Calculated properties

ZnSb2Te (R3m)
functional: HSE06 hybrid DFT
theoretical smallest direct gap: 0.49 eV
D_calc: 5.71 g/cc
decomposition energy (negative if stable): 90 meV/atom

KNi2CoO6 (P1)
functional: r2SCAN+U
theoretical smallest direct gap: 0.38 eV

Bi2GeO5 (Cmc21)
functional: HSE06 hybrid DFT
theoretical smallest direct gap: 3.86 eV
measured: Bi2GeO5 (orthorhombic, Cmc21): optical gap = 3.35 eV (powder, nanostructure, from absorption edge near 370 nm, nanosheet microflowers, UV-vis diffuse reflectance)

Tm3Ag3Sb4 (I-43d)
functional: HSE06 hybrid DFT
remark: 4f levels left out
theoretical smallest direct gap: 1.18 eV
theoretical Eg^SOC: 0.89 eV